First-principles data

| compound | space group | case | functional | result |
|---|---|---|---|---|
| Ga2Au6Ag2Sb | #8 | - | DFT-LDA | ΔHf -0.06 eV atom⁻¹ |
| Co8WNbTa2 | #156 | point defect W_{Ta}[0] (next to 12 Co, 3 Ta and 1 W), 36-atom cell | r2SCAN meta-GGA | density of states within about 0.4 eV of the Fermi energy 1.108 states/eV per atom; spin polarisation of the electronic states near the Fermi level -27.16 %; total magnetization of the cell 42.92 Bohr magnetons; largest atomic spin magnetic moment 1.800 Bohr magnetons |